tin(II) iodide [#62] | optB88-vdW | mass per unit volume: 5.09 g/cm³ [observed: SnI2 (C2/m): density 5.28 g/cm³ (298 K)]
Na2InSn [#47] | r2SCAN+rVV10 | transparency bandwidth above the lowest plasmon energy: 0.00 eV | width of the energy window where the principal components of Re ε differ in sign: 0.77 eV | chroma: 7 | lightness L*: 85 | CIE a*: 1 | b* value: -7
ZnP2 [Pna21], carriers: holes, per-atom: 0.05 | r²SCAN | superconducting critical temperature T_c at a hole concentration of 0.05 per atom in r2SCAN: 8.6 K | T_c (anisotropic, r2SCAN, 0.05 holes/atom): 9.0 K | r2SCAN electron-phonon coupling constant λ at a doping of 0.05 holes per atom: 0.72 | logarithmic average phonon frequency ω_log at 0.05 holes per atom in r2SCAN: 21.9 meV
Mg2GaTaO6 [#146] | r²SCAN | mass per unit volume: 6.23 g/cm³ | energy above the lowest-energy combination of other phases: 38 meV per atom | cohesion energy: 5.95 eV/atom
Bi2HgSe2Cl4 [#14] | r²SCAN (remark: without LO-TO splitting) | highest optical phonon frequency at Γ: 249 cm-1
LiCuHfSe3 [Cmc21], gap: HSE06, wavelength: 589, thickness: 500 | an independent-particle absorption spectrum (PBE, shifted to HSE06's gap) | calculated offset of the absorption edge above E_g: 0.02 eV | polarization anisotropy of the absorption onset: 0.53 eV | α at λ = 589 nm: 6.74 per μm | theoretical maximum solar cell efficiency for a film 500 nm thick: 32.2 % | refractive index at 589 nm: 3.32 | birefringence at 589 nm: 0.431
Mg3Al2Si6O18 [Cccm] | r²SCAN | ΔH_f: -3.1 eV/atom
KBr2(ClO2) [#5] | r²SCAN | magnetic moment: 0.0 μB/atom